Calculated properties

According to rev-vdW-DF2, the reaction Mo(PhMe)2* → Mo(PhMe)* + PhMe* on Mo(110) precovered with 1.1 PhMe per nm² (1.75 nm² surface supercell) (remark: this method missed its lab check on clean surfaces' barriers; the barrier may be far too high, as the path may not begin at the reactant's lowest pose; the path may rise further; any barrier to entering the layer is left out; only an estimate, as no saddle converged) has a TS energy vs. gas-phase reactant of -0.61 eV.
According to rev-vdW-DF2, Ni(CH2CHCH2)2* dissociation into Ni(CH2CHCH2)(CH2CCH2)* and H* on Si-terminated NiSi2(111) with 15.6 preadsorbed Ni atoms per nm² (1.15 nm² surface supercell) (remark: this method missed its lab check on clean surfaces' barriers) has a TS energy vs. gas-phase reactant of -1.54 eV.
At the r2SCAN+rVV10//rev-vdW-DF2 level, dissociation of adsorbed AlCl3 into AlCl2* and Cl* on Al-terminated RuAl(100) bearing 2.5 acetylacetonate per nm² (1.61 nm² cell, acac: acetylacetonate) (remark: the same calculation in rev-vdW-DF2 missed its lab check on clean surfaces' barriers; the saddle has no imaginary mode on a rigid slab; any barrier to entering the layer is left out) shows a TS energy vs. gas-phase reactant of -2.22 eV.
According to rev-vdW-DF2, the reaction Co(iPr-amd)2* → Co(CH3CH(CH2)NC(CH3)NCH(CH3)CH3)(iPr-amd)* + H* on Co/Si-terminated CoSi(100) precovered with 3.8 I per nm² (1.56 nm² cell, iPr-amd: N,N'-diisopropylacetamidinate) (remark: this method missed its lab check on clean surfaces' barriers; the barrier may be too high, as the path starts above the reactants' lowest state; the search may have missed a lower arrangement of the layer; any barrier to entering the layer is left out) has a TS energy vs. gas-phase reactant of -1.05 eV.
At the r2SCAN+rVV10//rev-vdW-DF2 level, Cl loss from adsorbed NiCl2 to give NiCl* and Cl* on the Al/Ni termination of NiAl(110) after preadsorption of 5.3 C2H5/nm² (0.94 nm² surface supercell) (remark: the same calculation in rev-vdW-DF2 missed its lab check on clean surfaces' barriers; the layer has a lower arrangement that the search missed; the saddle has no imaginary mode on a rigid slab; counts from the reactant's rearranged layer; the top may be too high, as its layer is in a higher form than the reactant's) shows a TS energy vs. gas-phase reactant of -2.34 eV and a transition-state destabilization relative to the clean surface, both energies referenced to the gas (positive = less stable) of 0.22 eV.
At the RPBE//rev-vdW-DF2 level, the reaction N2H4* → 2 NH2* on Ru(10-15) precovered with 1.2 dmpd per nm² (1.69 nm² cell, dmpd: 2,4-dimethylpentadienyl) (remark: any barrier to entering the layer is left out) shows a TS energy vs. gas-phase reactant of -0.40 eV.
At the r2SCAN+rVV10//rev-vdW-DF2 level, the elementary step Ir(acac)3* → Ir(CH3C(O)CC(CH3)O)(acac)2* + H* on Ir(111) with 3.7 CO nm⁻² preadsorbed (1.61 nm² cell, acac: acetylacetonate) (remark: the same calculation in rev-vdW-DF2 missed its lab check on clean surfaces' barriers; any barrier to entering the layer is left out) shows a TS energy vs. gas-phase reactant of -1.91 eV.
According to r2SCAN+rVV10//rev-vdW-DF2, the CH3CH2OH* → CH3CHOH* + H* step on rhodium(111) carrying 2.5 preadsorbed N,N'-dimethylacetamidinate (Me-amd) ligands per nm² (1.57 nm² cell, Me-amd: N,N'-dimethylacetamidinate) (remark: the same calculation in rev-vdW-DF2 missed its lab check on clean surfaces' barriers; any barrier to entering the layer is left out; the slab's lower magnetic state isn't used) has a TS energy vs. gas-phase reactant of -0.19 eV.
According to rev-vdW-DF2, the reaction Al(N(CH3)2)2(Cp)* → Al(N(CH3)2)2* + (Cp)* on Al/Cu-terminated η2-CuAl(001) (axes b < c < a) (remark: this method missed its lab check; the barrier may be too low, as DFT didn't follow the whole path) has a TS energy vs. gas-phase reactant of -2.42 eV.
At the optB88-vdW//rev-vdW-DF2 level, WOCl4* dissociation into WOCl3* and Cl* on the Si-terminated (112) surface of tetragonal WSi2 with 18.5 preadsorbed W atoms per nm² (1.24 nm² surface supercell) (remark: the same calculation in rev-vdW-DF2 missed its lab check on clean surfaces' barriers; the layer is metastable; further bonds break past the saddle) shows a TS energy vs. gas-phase reactant of -7.19 eV.
According to r2SCAN+rVV10//rev-vdW-DF2, the reaction Cu(P(CH3)3)(acac)* → Cu(P(CH3)3)* + acac* on Al-terminated θ-CuAl2(001) precovered with 10.9 Al per nm² (1.83 nm² cell, acac: acetylacetonate) (remark: the same calculation in rev-vdW-DF2 missed its lab check on clean surfaces' barriers; the saddle has no imaginary mode on a rigid slab; an earlier saddle may be higher) has a TS energy vs. gas-phase reactant of -3.38 eV.
At the optB88-vdW//rev-vdW-DF2 level, the reaction Ni(iPr-dad)2* → Ni(iPr-dad)* + iPr-dad* on Ni/Si-terminated NiSi(111) precovered with 3.9 Cl per nm² (1.54 nm² cell, iPr-dad: 1,4-diisopropyl-1,4-diazabutadiene) (remark: the same calculation in rev-vdW-DF2 missed its lab check on clean surfaces' barriers; the search may have missed a lower arrangement of the layer) shows a TS energy vs. gas-phase reactant of -0.06 eV.
At the RPBE//rev-vdW-DF2 level, the reaction RhCl(CO)2* → Rh(CO)2* + Cl* on Al/Rh-terminated RhAl(110) precovered with 15.8 Rh per nm² (1.01 nm² cell) shows a TS energy vs. gas-phase reactant of -2.20 eV.
According to r2SCAN+rVV10//rev-vdW-DF2, the reaction Mo(C6H6)2* → Mo(cyclo[CCHCHCHCHCH])(C6H6)* + H* on Si-terminated tetragonal MoSi2(112) precovered with 1.2 C6H6 per nm² (1.65 nm² surface supercell) (remark: the same calculation in rev-vdW-DF2 missed its lab check on clean surfaces' barriers) has a TS energy vs. gas-phase reactant of 0.04 eV.
At the RPBE//rev-vdW-DF2 level, the reaction SiF3N(CH3)2* → N(CH3)2* + SiF3* on Si-terminated ZrSi2(021) (axes c < a < b) (remark: DFT didn't follow the whole path) shows a TS energy vs. gas-phase reactant of 1.24 eV.
At the rev-vdW-DF2 level, the reaction SiHCl3* → SiHCl2* + Cl* on Si-terminated TaSi2(10-12) precovered with 7.9 CH3 per nm² (1.53 nm² surface supercell) (remark: this method missed its lab check on clean surfaces' barriers; the layer has a lower arrangement that the search missed; the barrier may be too high, as the path starts above the reactants' lowest state; the surface itself rearranges; the layer rearranges into a higher form than its reference, and a lower one may exist; the barrier may be too low, as DFT didn't follow the whole path) shows a TS energy vs. gas-phase reactant of 1.49 eV.
At the RPBE//rev-vdW-DF2 level, the elementary step SiCl4(ads) → SiCl3(ads) + Cl(ads) on CO-precovered (5.7 nm⁻²) δ-Ni2Si(100) with Ni termination, indexed in the b < a < c setting (1.05 nm² surface supercell) (remark: the layer rearranges into a higher form than its reference, and a lower one may exist; any barrier to entering the layer is left out) shows a TS energy vs. gas-phase reactant of 1.60 eV.
According to rev-vdW-DF2, the reaction AlCpI2* → AlI2* + (Cp)* on Al-terminated Ni2Al3(10-11) (remark: this method missed its lab check) has a TS energy vs. gas-phase reactant of -2.27 eV.
According to rev-vdW-DF2, the reaction Si3H8* → SiH3SiHSiH3* + H* on Si-terminated Mo3Si(110) precovered with 3.7 N(CH3)2 per nm² (1.35 nm² surface supercell) (remark: this method missed its lab check on clean surfaces' barriers; the layer rearranges into a higher form than its reference, and a lower one may exist; the search may have missed a lower arrangement of the layer) has a TS energy vs. gas-phase reactant of -1.43 eV and a transition-state destabilization relative to the clean surface, both energies referenced to the gas (positive = less stable) of 0.30 eV.
According to RPBE//rev-vdW-DF2, Co(CH2CHCH2)(CO)3* → Co(CO)3* + CH2CHCH2* on I-precovered, Si-terminated CoSi2(111) (6.1 I/nm²) (1.49 nm² surface supercell) (remark: the barrier may be far too high, as the path may not begin at the reactant's lowest pose; the layer rearranges into a higher form than its reference, and a lower one may exist; the search may have missed a lower arrangement of the layer; a lower path may have been missed) has a TS energy vs. gas-phase reactant of 3.60 eV.